Computed values

Be on Ga's site in wurtzite GaN (space group P63mc) (in its lowest form at each charge) was studied in DFT (r2SCAN) (remark: not checked against measurements), where its relaxation volume (charge -1, Fermi level at the valence band top) equals -7.1 Å³, its relaxation volume (charge -1, Fermi level at the conduction band bottom) equals -12.8 Å³, its slope of the formation energy with tensile biaxial strain in the (001) plane (charge -1, Fermi level at the valence band top) equals 163 meV/% and its slope of the formation energy with tensile strain under uniaxial stress along [100] (charge -1, Fermi level at the valence band top) equals 55 meV/%. Within DFT (r2SCAN), Ag substituting for Si in cobalt disilicide (CoSi<sub>2</sub>) (space group Fm-3m, #225) is found to have a relaxation volume (192-site supercell) of 8.0 Å³, a distance from the defect atom to the nearest Co atom of 2.41 Å and a Bader charge of the Ag defect atom of -0.12 e. C substituting for As next to the H interstitial in cubic boron arsenide (space group F-43m, #216) (most favourable atomic arrangement for each defect charge) was studied in DFT (r2SCAN) (remark: not checked against measurements), where its relaxation volume (charge 0) equals -8.6 Å³, its slope of the formation energy with tensile biaxial strain in the (001) plane (charge 0) equals 116 meV/%, its slope of the formation energy with tensile strain under uniaxial stress along [110] (charge 0, minimum over orientations) equals 13 meV/% and its slope of the formation energy with tensile strain under uniaxial stress along [110] (charge 0, maximum over orientations) equals 101 meV/%. Interstitial C next to interstitial O in diamond cubic Si (space group Fd-3m) (in its lowest form at each charge) was studied in DFT (r2SCAN), where its relaxation volume (charge +1, Fermi level at the valence band top) equals 16.6 Å³, its relaxation volume (charge +1, Fermi level at the conduction band bottom) equals 13.8 Å³, its slope of the formation energy with tensile biaxial strain in the (001) plane (charge +1, Fermi level at the valence band top, minimum over orientations) equals -214 meV/%, its slope of the formation energy with tensile biaxial strain in the (001) plane (charge +1, Fermi level at the valence band top, maximum over orientations) equals 47 meV/%, its slope of the formation energy with tensile strain under uniaxial stress along [110] (charge +1, Fermi level at the valence band top, minimum over orientations) equals -157 meV/% and its slope of the formation energy with tensile strain under uniaxial stress along [110] (charge +1, Fermi level at the valence band top, maximum over orientations) equals 49 meV/%. Within hybrid DFT (HSE06), the N interstitial next to the O interstitial in 4H-silicon carbide (space group P6<sub>3</sub>mc, #186) (most favourable atomic arrangement for each defect charge) (remark: not checked against measurements) is found to have a relaxation volume (charge +2, Fermi level at the valence band top) of 17.0 Å³, a relaxation volume (charge +2, Fermi level at the conduction band bottom) of 17.7 Å³, a slope of the formation energy with tensile biaxial strain in the (001) plane (charge +2, Fermi level at the valence band top) of -304 meV/%, a slope of the formation energy with tensile strain under uniaxial stress along [100] (charge +2, Fermi level at the valence band top, minimum over orientations) of -158 meV/% and a slope of the formation energy with tensile strain under uniaxial stress along [100] (charge +2, Fermi level at the valence band top, maximum over orientations) of -44 meV/%. Within DFT (r2SCAN), Ni vacancy in NiSi2 (space group Fm-3m) (remark: the real crystal may never be dilute in its defects) is found to have a relaxation volume (192-site supercell) of -6.1 Å³ and a distance from the vacant site to the nearest Si atom of 2.21 Å. Within r2SCAN (VASP), substitutional Sn on the Au site at the (111) intrinsic stacking fault in gold (Au) (space group Fm-3m, #225) is found to have a relaxation volume (far from the fault) of 5.2 Å³. Hf substituting for Si in β-silicon nitride (most favourable atomic arrangement for each defect charge) was studied in hybrid DFT (HSE06) (remark: not checked against measurements), where its relaxation volume (charge -1, Fermi level at the valence band top) equals 13.7 Å³ and its relaxation volume (charge -1, Fermi level at the conduction band bottom) equals 11.5 Å³. Within DFT (r2SCAN), a Si vacancy defect in pentatitanium trisilicide (Ti<sub>5</sub>Si<sub>3</sub>) (space group P6<sub>3</sub>/mcm, #193) is found to have a relaxation volume (144-site supercell) of -4.1 Å³. Within DFT (r2SCAN), Pd on Al's site in α-Al2O3 (space group R-3c) (in its lowest form at each charge) (remark: not checked against measurements) is found to have a relaxation volume (charge -1, Fermi level at the valence band top) of 10.8 Å³ and a relaxation volume (charge -1, Fermi level at the conduction band bottom) of 2.9 Å³. S substituting for O in baddeleyite (zirconium dioxide) (most favourable atomic arrangement for each defect charge) was studied in DFT (r2SCAN) (remark: not checked against measurements), where its relaxation volume (charge +2, Fermi level at the valence band top) equals 6.2 Å³, its relaxation volume (charge +2, Fermi level at the conduction band bottom) equals 6.4 Å³, its slope of the formation energy with tensile biaxial strain in the (001) plane (charge +2, Fermi level at the valence band top) equals -179 meV/% and its slope of the formation energy with tensile strain under uniaxial stress along [100] (charge +2, Fermi level at the valence band top) equals 1 meV/%. Y substituting for Zr in zircon (ZrSiO<sub>4</sub>) (most favourable atomic arrangement for each defect charge) was studied in HSEsol (remark: not checked against measurements), where its relaxation volume (charge +1, Fermi level at the valence band top) equals 9.5 Å³ and its relaxation volume (charge +1, Fermi level at the conduction band bottom) equals 13.5 Å³. Li substituting for Zn next to Sn substituting for In in IGZO (InGaZnO<sub>4</sub>) (space group P2/m, #10) (no cation disorder, lowest-energy defect geometry at each charge) was studied in DD-r2SCAN (remark: not checked against measurements), where its relaxation volume (charge 0) equals -4.2 Å³, its slope of the formation energy with tensile biaxial strain in the (001) plane (charge 0) equals 55 meV/% and its slope of the formation energy with tensile strain under uniaxial stress along [100] (charge 0) equals 15 meV/%. Within DD-r2SCAN, interstitial Co in monoclinic HfO2 (space group P21/c) (in its lowest form at each charge) (remark: not checked against measurements) is found to have a relaxation volume (charge +2, Fermi level at the valence band top) of 5.1 Å³ and a relaxation volume (charge +2, Fermi level at the conduction band bottom) of 7.6 Å³. Within DFT (r2SCAN), a substitutional F impurity in rhodium metal (Rh) (space group Fm-3m, #225) is found to have a relaxation volume (216-site supercell) of -0.5 Å³, a distance from the defect atom to the nearest Rh atom of 2.30 Å, a displacement of the F defect atom from the center of its site of 0.57 Å and a Bader charge of the F defect atom of -0.68 e. Within DD-r2SCAN, Ti substituting for Al in aluminum nitride (AlN) (most favourable atomic arrangement for each defect charge) (remark: not checked against measurements) is found to have a relaxation volume (charge 0) of 5.0 Å³, a slope of the formation energy with tensile biaxial strain in the (001) plane (charge 0) of -153 meV/%, a slope of the formation energy with tensile strain under uniaxial stress along [100] (charge 0, minimum over orientations) of -61 meV/% and a slope of the formation energy with tensile strain under uniaxial stress along [100] (charge 0, maximum over orientations) of -43 meV/%.